2×1-reconstructed Ge(100) with both atoms of each dimer terminated by one H apiece, reaction Si2H6 → SiH2(SiH3)* + H*, 1.28 nm² periodic slab model
functional: r2SCAN+rVV10
remark: this method missed its lab check on barriers
ΔE‡ (from the adsorbed state): 1.95 eV
TS energy relative to separated reactants: 1.58 eV

hydroxylated m-ZrO2(-111) with 4.5 × 10¹⁴ bridging OH/cm², reaction O-[C5H13O2Si]* + MoCl5 → O-MoCl4* + [C5H13O2Si]Cl* at a full inhibitor layer of trimethoxy(propyl)silane (bound by Si(nPr)(OMe)3 + H* → SiC5H13O2* + CH4O; 2.3 per nm²), less one molecule per cell,, 1.33 nm² periodic slab model
functional: optB88-vdW//r2SCAN+rVV10
remark: not checked against measurements; an unconfirmed saddle; other bonds change too
TS energy relative to separated reactants: -0.85 eV
ΔE‡ (from the adsorbed state): 0.74 eV

bare cubic TaN(100), distorted, HfCl4 adsorbed on a full inhibitor layer of acetic acid (bound by AcOH → C2H3O2* + ½ H2; 5.2 per nm²), 1.54 nm² periodic slab model
functional: optB88-vdW//r2SCAN+rVV10
remark: not checked against measurements; its electronic state is in doubt; the ideal slab's distortion is peculiar to this cell
adsorption energy of the intact molecule, negative when bound: -0.44 eV

bare W(110), SiH2I2 adsorbed on a full inhibitor layer of butanethiol (bound by BuSH → C4H9S* + ½ H2; 6.1 per nm²), 1.48 nm² cell
functional: r2SCAN+rVV10
closest Si···H contact, Si of the molecule to H of an inhibitor: 3.08 Å
precursor Si height relative to the top of the undisturbed layer (highest heavy atom): 2.6 Å
sum of the Bader net atomic charges over the adsorbed molecule: 0.02 e